First-principles data

* Re$_{5}$Ga in Cmmm, +3% biaxial strain parallel to (100): LDA (VWN) density of states N(E) averaged over approximately E$_{F}$ ± 0.2 eV 1.050 states/eV per atom